Calculated properties

With HISS, we obtain for a Si vacancy with added H near the interface of nitrided SiO2 on 4H-SiC(11-20) (2.2 Å into the 4H-SiC from interface 1) (remark: one site in one model; a broken-symmetry spin state; the same calculation in HSE06 missed its lab check) a defect level (0/-1) above E_V of 4H-SiC of 1.90 eV.